{"compound": "Cd4SeTe3", "space_group": "Pmm2", "method": "N12", "heat of formation [eV/atom]": -0.41}
{"compound": "SiTaTi", "space_group": "I4/mmm, No. 139", "method": "mBEEF", "heat of formation [eV/atom]": -0.49}
{"compound": "K2HfCl4Br2", "space_group": "I4/m", "method": "HSE06", "remark": "doubtful: it includes the strain energy of another functional's geometry", "heat of formation [eV/atom]": -2.01}
{"compound": "KNaP₂Zn₂", "space_group": "P4mm, No. 99", "method": "r2SCAN+D3(BJ)", "heat of formation [eV/atom]": -0.53}
{"compound": "Ca₂O₈Zr₃", "space_group": "C2/m, No. 12", "method": "SevenNet-0 (machine-learned potential)", "heat of formation [eV/atom]": -3.27}
{"compound": "AlAs₂LaNi₂", "space_group": "P-3m1, No. 164", "method": "MS0", "heat of formation [eV/atom]": -0.81}
{"compound": "Ba₃CaFe₂Se₉", "space_group": "P3m1, No. 156", "method": "PBEsol", "remark": "not the ground state", "heat of formation [eV/atom]": -1.01}
{"compound": "WRuAg2", "space_group": "Amm2", "method": "r2SCAN+SOC", "heat of formation [eV/atom]": 0.63}
{"compound": "Ca2AuCu", "space_group": "Amm2", "method": "r2SCAN", "heat of formation [eV/atom]": -0.50}
{"compound": "NbV2S3", "space_group": "R32", "method": "LDA", "heat of formation [eV/atom]": -1.17}
{"compound": "BeCu2Br4", "space_group": "I-42m", "method": "r2SCAN", "heat of formation [eV/atom]": -0.79}
{"compound": "LiInS2", "space_group": "Pmn21", "method": "PBEsol", "heat of formation [eV/atom]": -0.88}